Computed values

Crystal; System; Method; Remark; Binding energy E_b of the oxygen 1s level with respect to the vacuum level of the surface without adsorbates (calibrated to one measured line) [eV]; Binding energy offset of the oxygen 1s photoemission peak from the substrate's own peak [eV]
α-cristobalite SiO2(101) with 4.9 single silanols per nm²; "surface O atom (bonded to Si, and to Zr of the adsorbate; 0.3 Å below the adsorbate-free surface's top heavy atom) beside the adsorbed product of the step O-Zr(NEtMe)3* + H2O → O-Zr(NEtMe)2(OH)* + HNEtMe (earlier: Zr(NEtMe)4 binds at O-H and loses NEtMe as HNEtMe), coverage 0.61 per nm²"; PBEsol ΔSCF on r2SCAN+rVV10 geometries; "its lab check passed, but had no case like this; the product may have lower forms"; 536.28; -1.66